Calculated properties

[binary-encounter-Bethe (BEB) theory on G0W0 levels//ωB97X-D3(BJ)] gaseous InMe2(CF3), name: dimethyl(trifluoromethyl)indium (remark: not checked against measurements): total electron impact ionisation cross-section at 12 eV = 0.411 Å², total electron impact ionisation cross-section at 15 eV = 1.31 Å², total electron impact ionisation cross-section at 20 eV = 4.20 Å², total electron impact ionisation cross-section at 30 eV = 9.02 Å², total electron impact ionisation cross-section at 50 eV = 13.7 Å², total electron impact ionisation cross-section at 70 eV = 15.3 Å²